According to DFT (PBE), HfW3O8 in No. 1 has a mean W–neighbor distance (7 nearest neighbors) of 2.091 Å.